Simulation summary

compound	symmetry	case	method	remark	result
Hg3 Ta1	P-6m2, #187	on the lattice of TaAu3	HSE06	-	DOS within ~0.2 eV of EF 0.399 states/eV per atom; Fermi-surface average of vF 6.074 10⁵ m/s; arithmetic mean of the Voigt and Reuss shear moduli 65.68 GPa; aggregate Young's modulus Y (VRH) 179.2 GPa; elastic stiffness constant C11 304.8 GPa; elastic stiffness constant C12 191.9 GPa
Ge1 Ir1 Pd1	P4/nmm, #129	+2% biaxial strain in the (100) plane, other dimensions held	LDA	-	DOS within ~0.2 eV of EF 0.646 states/eV per atom
Co3 Nb2 Pt1	R-3m, #166	-	LDA (VWN)	doubtful: the average over energy may be far from the value at the Fermi level itself, and can even change the other way	DOS within ~0.2 eV of EF 1.520 states/eV per atom
Rh3 Ti2 Zn3	R-3m, #166	-	r²SCAN	-	DOS within ~0.2 eV of EF 0.995 states/eV per atom
Fe1 Pt4 Zr1	F-43m, #216	-	r²SCAN	-	DOS within ~0.2 eV of EF 1.027 states/eV per atom; spin polarization near the Fermi level -66.12 %; largest atomic spin magnetic moment 3.309 Bohr magnetons
Ba1 Pb2	P6/mmm, #191	-	rev-vdW-DF2	-	DOS within ~0.2 eV of EF 0.691 states/eV per atom; Fermi-surface average of vF 5.697 10⁵ m/s
Al3 Mg1 Rh4	Cmmm, #65	+1.5% biaxial strain in the (001) plane, other dimensions held	r²SCAN	-	DOS within ~0.2 eV of EF 0.178 states/eV per atom; total energy per atom referenced to zero strain 7.897 meV per atom; mean in-plane stress (negative in compression) 6.277 GPa
Se4 Ti1 W1	P2/m, #10	on the lattice of HfWSe4	LDA	-	DOS within ~0.2 eV of EF 0.691 states/eV per atom